Simulation summary

crystal	space group	system	theory	conduction band minimum below the vacuum level [eV]
HgCu2SiS3Se (010)	Cm, monoclinic	7.8 Å slab	hybrid DFT (HSE06)	4.28
Al2In3P4Sb (11-20)	R3m, rhombohedral	6.2 Å slab	DFT (LDA)	4.95
HoH2O2Cl (010)	P21/m, monoclinic	3.6 Å slab	DFT (PBEsol)	5.01
HgMgS2 (010)	Pmc21, orthorhombic	7.0 Å slab	DFT (PBEsol)	4.56
Sc4N2Se3 (010)	C2/m, monoclinic	7.3 Å slab	HSEsol	2.98
At	Cmce, orthorhombic	nanosheet, 2-layer	MGGAC	4.63
PtTeSe4	P-1	sheet, 1 layer	optB88-vdW	4.71
MnAuCs2Br6 (100)	I4/mmm, tetragonal	11.6 Å slab	hybrid DFT (HSE06)	5.41
Tl2Se3	C2/c	(010) surface, 6.3 Å film	DFT (PBEsol)	3.88
InAl4PSb4	I-4	(100) surface, 9.6 Å film	TASK	4.21
NbCaO4 (110)	P-1, triclinic	3.7 Å slab	TASK	2.25
InScS3	-	nanosheet	hybrid DFT (HSE06)	4.08